Simulation summary

r²SCAN predicts that Pmc21 MgZnO2 doped with 1.3×10^21 cm^-3 H on O sites (3.12% substitution) (ordered alloy, periodic array of neutral dopants, site beside 2 Mg and 2 Zn, at the undoped r2SCAN lattice, site symmetry m) (remark: not checked against measurements; another form is close in energy, and other methods may prefer it) has a lattice strain along a if the cell were freed of 0.180 %, a lattice strain along b if the cell were freed of 0.281 %, a lattice strain along c if the cell were freed of 0.246 %, a linear lattice strain per dopant density of 1.78 Å³ and a calculated change in the band gap from the dopants' lattice strain alone of -0.024 eV.
r2SCAN on r2SCAN+rVV10 geometries predicts that an unsupported (100) nanosheet comprising 8 cationic layers of t-HfO2 (P42/nmc) (indexed with a = 3.6 Å, b = 3.6 Å, c = 5.2 Å, (2×1) surface cell, unpassivated) (remark: not checked against measurements; it may have no barrier to the lower form; only metastable) has a surface energy (mean of both faces) of 1.80 J/m², an energy relative to the bulk monoclinic (P21/c) phase of 663.4 meV per cation and a magnitude of the difference between its faces' vacuum levels of 1.61 eV.
r2SCAN+rVV10//rev-vdW-DF2 predicts that AlH3(ads) → AlH2(ads) + H(ads) on the Pt(111) surface (remark: the same calculation in rev-vdW-DF2 missed its lab check) has an activation barrier from the adsorbed reactant of 0.06 eV and an energy of the transition state relative to the gas-phase reactant of -4.14 eV.
r2SCAN+rVV10 on rescaled r2SCAN geometries gives an O_i center in hexagonal VSi2 in P6_222 (energetically most favorable site, O supplied by H2O precursor, H2 given off) (remark: not checked against measurements) a solution energy (without zero-point energy) of 2.58 eV and a solution energy (with zero-point energy from r2SCAN) of 2.38 eV.
ωB97X-D3(BJ) predicts that the transition state of the gas-phase oxidative addition Rh(Me-amd)(CO)2 + HBr → RhH(Me-amd)Br(CO)2 (singlet path; Me-amd: N,N'-dimethylacetamidinate) has a magnitude of the imaginary frequency of 459 cm-1 and a total Hirshfeld charge on the first reactant's atoms of 0.25 e.
LAK on r2SCAN geometries gives an In atom (bonded to 5 O; to 6 O without the defect; 2.61 Å from the defect) at an O vacancy with one H 2.2 Å away (charge -1; as H on metal; the missing O was bonded to 4 In; the metals nearest to the vacant site are In at 1.8 Å, In at 2.0 Å, In at 2.4 Å, In at 2.6 Å and In at 3.7 Å) in amorphous 3:1:1 indium-gallium-zinc oxide (remark: such values missed their lab check, which had only other elements; a learned potential made the glass; it may ionize in a larger cell; metals trap two of the electrons, and in HSE06 such forms are almost never as stable as charge +1) a quadrupole coupling C_Q of ¹¹⁵In of -205 MHz.
r²SCAN gives the Mn-Mn pair (Mn on Cu's site) in tetragonal CuAl2 in I4/mcm (θ phase, supercell of 96 sites, pair separation 2.33 Å versus 2.40 Å between the ideal lattice sites, 4 common host neighbours, antiferromagnetic alignment) (remark: not checked against measurements; the functionals find different magnetic states) a binding energy (positive if they attract) of 0.212 eV.
r2SCAN with HSE06 band edges gives Se on O's site in WO3 in P21/c (on the 4e site with 2 W neighbours at a mean 1.97 Å) (remark: a lower state may be missing; a further charge may be stable) a lowest stable charge of 0.00 e.